DFT results

| Formula | Symmetry | Theory | Result |
|---|---|---|---|
| RbAgAuCl6 | P1, no. 1 | r2SCAN+rVV10 shifted to the HSE06 gap | calculated E_onset − E_g 0.11 eV; optical absorption edge at 10 μm⁻¹ (direct transitions only) 1.66 eV; optical absorption coefficient for vertical transitions at a wavelength of 589 nm 1.1 per μm; theoretical maximum power conversion efficiency of a 0.5 μm thick solar cell from direct absorption 17.1 % |
| RbRhF5 | Imma, no. 74 | DFT (r2SCAN) | density of states effective mass for electrons 36 mₑ; effective DOS N_c (T = 300 K) 5.4e+21 per cm³; ΔE to next CB (same spin) 0.54 eV; hole effective mass m_h* 6.6 mₑ; m*_DOS,h 11 mₑ; N_v at 300 K 9.4e+20 per cm³ |
| C20H28N2O10 | P-1, no. 2 | r2SCAN+rVV10 shifted to the HSE06 gap | refractive index n (λ → ∞) 1.72; electronic dielectric constant 2.95; n at 589 nm 1.76; long-wavelength Δn 0.364; birefringence at 589 nm 0.418; Abbe number V_d 23 |
| K2PaNp2Se6 | C2/m | r2SCAN+rVV10 | nearest-neighbour Pa–Se distance 2.87 Å; nearest-neighbour Np–Se distance 2.94 Å; nearest-neighbour K–Se distance 3.31 Å |
| C10H16O4S2 | P-1 | r2SCAN+rVV10 | hole mass 13° off the a-axis 1.8 mₑ; hole effective mass m_h* at 15° from [010] 6.0 mₑ; hole effective mass at 15° from the normal to the ab plane 17 mₑ |
| SrNiPtGa2 | P4/nmm | DFT (r2SCAN) | spectral width of the hyperbolic regime 0.00 eV; average interband ε₂ between 800 and 2500 nm 38 |
| Rb2ReF6 | P-3m1, no. 164 | DFT (r2SCAN) | valence-band hole effective mass within the ab plane 21 mₑ |
| SrPd6Ge4 | P-6m2, no. 187 | DFT (r2SCAN) | colour parameter L* 76; CIELAB a* -2; color parameter b* 1; CIELAB chroma C* 2 |
| Ti4CoIn3 | P4/mmm, no. 123 | DFT (r2SCAN) | Ti 3d partial density of states at the Fermi level per eV per Ti atom 1.20; Co 3d partial density of states at the Fermi level per eV per Co atom 0.35; In 5s partial density of states at the Fermi level per eV per In atom 0.011; In 5p partial density of states at the Fermi level per eV per In atom 0.13 |
| NaFeNbS3 | P2_1/m, no. 11 | hybrid DFT (HSE06) | calculated VBM–CBM gap 0.82 eV |
| Sc5TiIn2 | Amm2, no. 38 | DFT (r2SCAN) | Sc 3d partial density of states at the Fermi level per eV per Sc atom 0.55; Ti 3d partial density of states at the Fermi level per eV per Ti atom 0.27; In 5s partial density of states at the Fermi level per eV per In atom 0.003; In 5p partial density of states at the Fermi level per eV per In atom 0.10 |
| CeZr2F11 | Ibam, no. 72 | r2SCAN+U | nearest-neighbour Zr–F distance 2.03 Å; nearest-neighbour Ce–F distance 2.40 Å |
| CaY2ZrO6 | R3, no. 146 | DFT (r2SCAN) | enthalpy of formation -3.69 eV atom⁻¹ |
| Sc2MgIn | Cmcm, no. 63 | DFT (r2SCAN) | magnitude of the Mg quadrupole coupling constant 1.89 MHz; frequency of the uppermost Mg NQR line 0.554 MHz; main component V_zz of the EFG tensor at In 1.22 ×10²¹ V/m²; EFG asymmetry parameter η at the In site 0.69; magnitude of the In quadrupole coupling constant 22.8 MHz; frequency of the uppermost In NQR line 3.65 MHz |
| YFeNi | Imma | DFT (r2SCAN) | fractional change in magnetic moment per fractional change in volume 0.92; bulk modulus B 103 GPa |
| Na2Cd3Cl8 | C2/m, no. 12 | r2SCAN+rVV10 | valence-band separation E_v1 − E_v2 0.00 eV |